First-principles data

Task: estimate the SCAN result for ordered In0.5Ga0.5S (P4/mmm).
Answer: formation enthalpy -0.4 eV per atom

Task: estimate the PBE+D3 result for LiAgCO3 (P1) (P1 atomic arrangement with 50% mixed pairs) (remark: doubtful: it includes the strain energy of another functional's geometry).
Answer: formation enthalpy -1.3 eV per atom